Simulation summary

Compound, Space group, System, Theory, net spin moment [μ_B/atom]
ZrMnGe, P-62m, up-up-down spin configuration, MS-PBEl, 0.3